| crystal | space group | method | result |
|---|---|---|---|
| monoclinic U₃NpOs₂ | Cm | DFT (r2SCAN) | mean Bader basin volume (U) 17.7 Å³; mean Bader basin volume (Np) 17.6 Å³; mean Bader basin volume (Os) 19.8 Å³ |
| monoclinic CoNi | C2/m | DFT (r2SCAN) | mean Bader basin volume (Co) 10.5 Å³; mean Bader basin volume (Ni) 10.7 Å³ |
| orthorhombic Sc₃Fe₂Ge₃ | Cmcm | DFT (r2SCAN) | mean Bader basin volume (Sc) 11.9 Å³; mean Bader basin volume (Fe) 15.8 Å³; mean Bader basin volume (Ge) 23.1 Å³ |
| rhombohedral KErS₂ | R3̄m | r2SCAN+rVV10 | mean Bader basin volume (K) 20.4 Å³; mean Bader basin volume (Er) 14.8 Å³; mean Bader basin volume (S) 32.1 Å³ |
| monoclinic Ca₂Ti₆O₁₁N₂ | Cm | DFT (r2SCAN) | mean Bader basin volume (Ca) 13.4 Å³; mean Bader basin volume (Ti) 7.1 Å³; mean Bader basin volume (O) 14.3 Å³; mean Bader basin volume (N) 13.7 Å³ |
| rhombohedral Ba₂Pt₆BSb | R3̄m | DFT (r2SCAN) | mean Bader basin volume (Ba) 23.9 Å³; mean Bader basin volume (Pt) 21.7 Å³; mean Bader basin volume (B) 6.4 Å³; mean Bader basin volume (Sb) 20.3 Å³ |
| ZrIrBi | F-43m | DFT (r2SCAN) | mean Bader basin volume (Zr) 15.1 Å³; mean Bader basin volume (Ir) 25.9 Å³; mean Bader basin volume (Bi) 25.9 Å³ |
| monoclinic Pd₈Ag₂Al | C2/m | DFT (r2SCAN) | mean Bader basin volume (Pd) 16.2 Å³; mean Bader basin volume (Ag) 15.2 Å³; mean Bader basin volume (Al) 6.9 Å³ |
| HfPt4Zn2Ga | P4/mmm | DFT (r2SCAN) | mean Bader basin volume (Hf) 11.6 Å³; mean Bader basin volume (Pt) 19.6 Å³; mean Bader basin volume (Zn) 10.9 Å³; mean Bader basin volume (Ga) 11.2 Å³ |
| K2Sc2UTe6 | C2/m | r2SCAN+rVV10 | mean Bader basin volume (K) 22.9 Å³; mean Bader basin volume (Sc) 12.0 Å³; mean Bader basin volume (U) 22.6 Å³; mean Bader basin volume (Te) 48.6 Å³ |
| monoclinic LaPtAu | C2/m | DFT (r2SCAN) | mean Bader basin volume (La) 20.7 Å³; mean Bader basin volume (Pt) 23.9 Å³; mean Bader basin volume (Au) 24.0 Å³ |
| monoclinic Pt(NO₃)₂ | P2₁/c | r2SCAN+rVV10 | mean Bader basin volume (Pt) 19.0 Å³; mean Bader basin volume (N) 5.6 Å³; mean Bader basin volume (O) 12.7 Å³ |
| La2ReO5 | I4/m | DFT (r2SCAN) | mean Bader basin volume (La) 18.3 Å³; mean Bader basin volume (Re) 13.4 Å³; mean Bader basin volume (O) 14.1 Å³ |
| trigonal AcSnRuO₆ | P3̄1c | DFT (r2SCAN) | mean Bader basin volume (Ac) 22.8 Å³; mean Bader basin volume (Sn) 10.1 Å³; mean Bader basin volume (Ru) 9.9 Å³; mean Bader basin volume (O) 14.8 Å³ |
| hexagonal Hf₆AlP₂ | P6̄2m | DFT (r2SCAN) | mean Bader basin volume (Hf) 17.1 Å³; mean Bader basin volume (Al) 18.9 Å³; mean Bader basin volume (P) 23.1 Å³ |
| Co3Al4 | R-3m | DFT (r2SCAN) | mean Bader basin volume (Co) 20.9 Å³; mean Bader basin volume (Al) 6.5 Å³ |